Calculations on Al2 Cu1 Pt1 [#139] with PBEsol (remark: without LO-TO splitting) yield a maximum zone-center phonon frequency (no LO-TO splitting) of 300 cm^-1.
With r²SCAN+D3(BJ), we obtain for As1 B2 P1 [#122] (uniaxial strain ε = -4.5% along [110]) (remark: without LO-TO splitting) a maximum zone-center phonon frequency (no LO-TO splitting) of 838 cm^-1.
Calculations on ordered Mg₀.₂Cd₀.₈S [#82] with r²SCAN (remark: without LO-TO splitting) yield a maximum zone-center phonon frequency (no LO-TO splitting) of 338 cm^-1.
Calculations on Pd3 Zn1 [#221] (biaxially strained by +1.5% in the (001) plane) with PBEsol (remark: without LO-TO splitting) yield a maximum zone-center phonon frequency (no LO-TO splitting) of 230 cm^-1.